First-principles data

NbAl3 intermetallic (#139), N trapped at a vacancy of Nb, nearest neighbors of N: 5 Al by DFT-r2SCAN => minimum N-Al distance 1.94 Å, off-center displacement of N from the vacancy at the nearest ideal Nb site 1.77 Å